Crystal & Symmetry & Method & Result \\
\hline
CdHg2STe2 & C222 & rSCAN & mean density of states in a window of roughly ±0.2 eV centred on E$_F$ 0.023 states/eV per atom \\
CaMgZn & I4mm & r2SCAN & mean density of states in a window of roughly ±0.2 eV centred on E$_F$ 0.452 states/eV per atom; average electron speed at the Fermi level 6.987 10⁵ m/s; polarization-averaged intraband plasma energy 5.733 eV; ħω_p,ab 5.735 eV; Drude plasma frequency for light polarized along c 5.729 eV; ρ × λ (directional average) 13.13 10⁻¹⁶ Ω m² \\